DFT results

[DFT (r2SCAN)] Au1 Cu1 Ni1 (space group No. 63): Ni magnetic moment = 0.31 Bohr magnetons
[r2SCAN+U] wolframite-type MnMoO4 (space group P2/c): highest spin moment in any atom-centred sphere = 4.11 Bohr magnetons
[DFT (r2SCAN)] Ba1 Ge2 Li1 Pd2 (space group No. 164): imaginary part of the interband dielectric function at 0.5 eV = 13, imaginary part of the interband dielectric function at 0.75 eV = 30, imaginary part of the interband dielectric function at 1 eV = 29, imaginary part of the interband dielectric function at 1.25 eV = 10, imaginary part of the interband dielectric function at 1.5 eV = 8.9, imaginary part of the interband dielectric function at 2 eV = 16
[r2SCAN+U] Tl2NiHfO6 (space group R3): MFA critical temperature Tc = 4.3 K, Weiss constant θ = -4.6 K
[r2SCAN+rVV10 shifted to the HSE06 gap] ordered Sb₂Te₁.₅Se₁.₅ (space group No. 8): calculated onset–gap separation (E_onset − E_gap) = 0.28 eV, direct optical absorption onset E_onset at 10 μm⁻¹ = 1.07 eV, direct-transition absorption coefficient α(589 nm) = 76 per μm, limiting efficiency of a 0.5-micrometre-thick solar cell based on the direct absorption spectrum = 5.2 %
[r2SCAN+U] Ba2CaMnFe2F14 (space group C2/c): Js = 0.21 T
[hybrid DFT (HSE06)] Fe1 Mn2 O6 W1 (space group No. 1): magnitude of the largest Mn magnetic moment within atomic spheres = 4.18 Bohr magnetons, magnitude of the largest Fe magnetic moment within atomic spheres = 3.39 Bohr magnetons
[r2SCAN+rVV10] CdBi2 (space group I4122): real permittivity ε′ at 633 nm = 6.7, imaginary permittivity ε″ at 633 nm = 41